Simulation summary

Calculations on the (101) surface of Zr4CuHg [P4/mmm] (9.3 Å film) with PBE yield a surface energy of 1.67 J/m2.
Calculations on the (11-20) facet of trigonal AlGaInAs3 [P3m1, trigonal] (d_slab = 6.3 Å) with PBE yield a surface energy of 0.57 J/m2.
Measurements on HfC (phase not stated) find a mean surface energy of 2.13 J/m² (1723 K, multiphase equilibrium). With PET-OMAD-S (machine-learned potential), we obtain for the (110) facet of zincblende hafnium monocarbide (d_slab = 14.1 Å) a surface energy of 2.00 J/m2.
Calculations on the (110) facet of CsCl-type cesium hydride (d_slab = 10.9 Å) with PBE+D3(BJ) (remark: doubtful: it includes the strain energy of another functional's geometry) yield a surface energy of 0.25 J/m2.
Calculations on the (110) surface of Ru2Cu3Al5 [C2/m] (11.9 Å film) with r²SCAN (remark: doubtful: it includes the strain energy of another functional's geometry) yield a surface energy of 1.89 J/m2.
Calculations on the (110) facet of tetragonal Cu2HfSc [P4/mmm, tetragonal] (d_slab = 4.5 Å) with PBE (remark: doubtful: it includes the strain energy of another functional's geometry) yield a surface energy of 1.47 J/m2.
With MACE-MPA-0 (machine-learned potential), we obtain for the (11-20) facet of trigonal Bi2GaIn [P3m1, trigonal] (d_slab = 9.2 Å) a surface energy of 0.22 J/m2.
Calculations on the (100) facet of orthorhombic SbVTe4 [Pmn21, orthorhombic] (d_slab = 7.2 Å) with PBE (remark: doubtful: it includes the strain energy of another functional's geometry) yield a surface energy of 0.07 J/m2.
With PET-OMat-S (machine-learned potential), we obtain for the (10-10) surface of Pb2SnSeTe2 [P-3m1] (7.8 Å film) a surface energy of 0.28 J/m2.
With PBEsol, we obtain for the (0001) surface of MoPb2 [P6422] (7.6 Å film) a surface energy of 0.35 J/m2.
Calculations on the (11-20) surface of TaP [P-6m2] (6.6 Å film) with MACE-MPA-0 (machine-learned potential) yield a surface energy of 2.07 J/m2.
Calculations on the (101) facet of ThCr2Si2-type Co2LaP2 [I4/mmm, tetragonal] (d_slab = 3.5 Å) with r²SCAN (remark: doubtful: it includes the strain energy of another functional's geometry) yield a surface energy of 1.43 J/m2.
With PBE, we obtain for the (100) facet of monoclinic Ti2Hf [C2/m, monoclinic] (d_slab = 5.3 Å) a surface energy of 2.00 J/m2.
Calculations on the (110) facet of α-molybdenum disilicide [I4/mmm, tetragonal] (d_slab = 9.0 Å) with r²SCAN yield a surface energy of 2.28 J/m2.
Calculations on the (010) facet of monoclinic VSrN2 [P21/c, monoclinic] (d_slab = 3.7 Å) with MS2 (remark: doubtful: it includes the strain energy of another functional's geometry) yield a surface energy of 1.05 J/m2.
With PBE+D3, we obtain for the (100) facet of orthorhombic GeSiO4 [Cmmm, orthorhombic] (d_slab = 6.1 Å) a surface energy of 1.25 J/m2.
Calculations on the (010) surface of Hf3CN2 [Immm] (9.1 Å film) with PBEsol (remark: doubtful: it includes the strain energy of another functional's geometry) yield a surface energy of 1.89 J/m2.
With PBE, we obtain for the (11-20) facet of CuPt-type Ga2AsSb (d_slab = 8.5 Å) a surface energy of 0.44 J/m2.
With PET-OMAD-S (machine-learned potential), we obtain for the (110) facet of cubic PbGe [F-43m, cubic] (d_slab = 11.4 Å) a surface energy of 0.58 J/m2.
Calculations on the (110) facet of cubic BYNO [Fm-3m, cubic] (d_slab = 6.0 Å) with r2SCAN+rVV10 yield a surface energy of 1.52 J/m2.
Calculations on the (11-20) facet of trigonal AlGaAs2 [P3m1, trigonal] (d_slab = 12.0 Å) with PBEsol yield a surface energy of 0.68 J/m2.
Calculations on the (0001) facet of CrSi2-type tantalum digermanide (d_slab = 6.7 Å) with PBEsol yield a surface energy of 2.07 J/m2.
In the lab, SiO2 (quartz, P3121) shows a mean surface energy of 0.78 J/m² (powder). Calculations on the (0001) surface of α-quartz SiO2 [P3221] (14.7 Å film) with Vashishta (force field) yield a surface energy of 0.35 J/m2.
Calculations on the (11-20) surface of CsCd4P3 [R-3m] (4.3 Å film) with r²SCAN yield a surface energy of 0.39 J/m2.